| Compound | Case | Method | Remark | Result |
|---|---|---|---|---|
| surface-hydroxylated (0001) α-Al2O3 (areal density of bridging OH = 15.3 nm⁻²) | surface O atom (bonded to H and Al, and to Al of the adsorbate; donating 2 H bonds to O; 0.2 Å above the adsorbate-free surface's top heavy atom) beside the adsorbed product of the step O-SiMe3* + AlMe3 → O-AlMe2* + SiMe4 (earlier: SiMe3(NMe2) binds at O-H and loses NMe2 as HNMe2), coverage 0.73 per nm² | HSE06 ΔSCF on r²SCAN+rVV10 geometries | its lab check passed, but had no case like this; the product may have lower forms | O 1s BE (vs. E_vac of the adsorbate-free surface, one-point calibration to experiment) 536.09 eV; EB(O 1s) − EB(substrate O 1s) 1.93 eV |
| bare Cu(111) slab | O atom (bonded to C; one of 4 alike) of intact adsorbed W(CO)6, coverage 1.14 per nm² | PBEsol ΔSCF on r²SCAN+rVV10 geometries | its lab check passed, but had no case like this; at best metastable, as a reacted form is lower; a charge-transfer final state, so the main line may lie higher | O 1s binding energy (referenced to the Fermi level, calibrated to one measured line) 532.93 eV |
| a-InGaZnO4 (6.9 OH/nm²) | surface O atom (bonded to Ga and In, and to In of the adsorbate; 0.5 Å below the adsorbate-free surface's top heavy atom) beside the adsorbed product of the step O-In(acac)2* + H2O → O-In(OH)(acac)* + Hacac (earlier: In(acac)3 binds at O-H and loses acac as Hacac), coverage 0.86 per nm² | r²SCAN ΔSCF on r²SCAN+rVV10 geometries | its lab check passed, but had no case like this; one small patch, and a learned potential made the glass; the surface is metastable, as it has a lower form; the product may have lower forms | O 1s BE (vs. E_vac of the adsorbate-free surface, one-point calibration to experiment) 534.82 eV; EB(O 1s) − EB(substrate O 1s) 0.27 eV; initial-state contribution to the O 1s core-level shift relative to the substrate peak -0.08 eV; final-state relaxation term in BE(O 1s) − BE(substrate O 1s) 0.35 eV |
| hydroxylated m-HfO2(001) at a bridging OH coverage of 7.6 nm⁻² | surface O atom (bonded to H and 2 Hf; accepting an H bond from O, donating an H bond to O; 0.2 Å below the adsorbate-free surface's top heavy atom) beside reacted acetylacetone (enol) (split into C5H7O2 (on Hf) and H (on O)), coverage 0.95 per nm² | r²SCAN ΔSCF on r²SCAN+rVV10 geometries | its lab check passed, but had no case like this; other products may be lower | O 1s BE (vs. E_vac of the adsorbate-free surface, one-point calibration to experiment) 536.29 eV; EB(O 1s) − EB(substrate O 1s) 0.99 eV; initial-state contribution to the O 1s core-level shift relative to the substrate peak 0.26 eV; final-state relaxation term in BE(O 1s) − BE(substrate O 1s) 0.73 eV |
| clean RuAl(110) surface | O atom (in C5MoO5; bonded to C, and to Ru of the surface; one of 2 alike) of reacted Mo(CO)6 (split into C5MoO5 (on Al and Ru) and CO (on Al and Ru)), coverage 1.00 per nm² | PBEsol ΔSCF on r²SCAN+rVV10 geometries | its lab check passed, but had no case like this; other products may be lower | O 1s binding energy (referenced to the Fermi level, calibrated to one measured line) 530.96 eV |
| gaseous methoxo(methyl)bis(methylcyclopentadienyl)zirconium (Zr(MeCp)2Me(OMe)) | O atom (bonded to C and Zr), isolated molecule | r²SCAN ΔSCF on r²SCAN+rVV10 geometries | its lab check passed, but lacked some of these elements | O 1s core-electron binding energy (CEBE) relative to vacuum after calibration to a single measured line 536.37 eV; O 1s XPS peak shift in binding energy, referenced to O with 2 bonded H neighbours in H2O vapour -3.53 eV; O 1s XPS shift due to initial-state effects, relative to O with 2 bonded H neighbors in H2O vapor -0.80 eV; O 1s BE shift due to final-state effects, referenced to O with 2 bonded H neighbors in H2O vapor -2.73 eV |
| bare Ge(100), with buckled dimers (p(2×2)) | O atom (in O2; bonded to O, and to Ge of the surface; one of 2 alike) of reacted O3 (split into O (on Ge) and O2 (on Ge)), coverage 0.78 per nm² | PBEsol ΔSCF on r²SCAN+rVV10 geometries | other products may be lower; less sure, as electrons probably drifted into a level that the hole pulls down | O 1s BE (vs. E_vac of the adsorbate-free surface, one-point calibration to experiment) 536.18 eV |
| α-cristobalite SiO2(101) surface with 4.9 single silanol groups per nm² | surface O atom (bonded to 2 Si, and to C of the adsorbate; 1.8 Å below the adsorbate-free surface's top heavy atom) beside intact adsorbed CH2, coverage 0.61 per nm² | r²SCAN ΔSCF on r²SCAN+rVV10 geometries | its lab check passed, but had no case like this; at best metastable, as a reacted form is lower | O 1s BE (vs. E_vac of the adsorbate-free surface, one-point calibration to experiment) 539.92 eV; EB(O 1s) − EB(substrate O 1s) 1.95 eV; initial-state contribution to the O 1s core-level shift relative to the substrate peak 2.30 eV; final-state relaxation term in BE(O 1s) − BE(substrate O 1s) -0.35 eV |
| monoclinic HfO2(010) between W(110) electrodes | O atom (bonded to 3 Hf at 2.03 to 2.15 Å; 4.4 Å into the monoclinic HfO2(010) from the electrode's outer plane) in a stack | PBEsol ΔSCF on r²SCAN geometries | atoms' shifts narrowly missed their lab check; one small model of the interface; the oxide's binding energies are probably too high | O 1s binding energy relative to the Fermi level, calibrated to one measured line 531.08 eV |
| bare Ir(111) slab | O atom (in OH; bonded to H, and to 2 Ir of the surface) of the adsorbed product of the step H2O → OH* + H* (H2O dissociates at a bond to H), coverage 0.98 per nm² | r²SCAN ΔSCF on r²SCAN+rVV10 geometries | the product may have lower forms | O 1s binding energy (referenced to the Fermi level, calibrated to one measured line) 530.61 eV |
| bare Mo(110) slab | O atom (bonded to C, and to 2 Mo of the surface) of intact adsorbed hexafluoroacetylacetone (enol), coverage 0.89 per nm² | r²SCAN ΔSCF on r²SCAN+rVV10 geometries | its lab check passed, but had no case like this | O 1s binding energy (referenced to the Fermi level, calibrated to one measured line) 531.39 eV |
| bare Ru(0001) slab | O atom (bonded to 3 Ru of the surface) of reacted N2O (split into N2 (on Ru) and O (on Ru)), coverage 0.99 per nm² | RPBE ΔSCF on r²SCAN+rVV10 geometries | other products may be lower | O 1s binding energy (referenced to the Fermi level, calibrated to one measured line) 530.45 eV |